Calculated properties

[HSE06 (relaxed in HSE06)] V_O in low-density a-InGaZnO4 (4.75 g/cm³), sample #7, 168 atoms (remark: a learned potential made the glass; not checked against measurements; the RPA puts such levels lower in energy): +2/0 transition level depth below the conduction band edge, from the global-minimum site of each charge state = 0.27 eV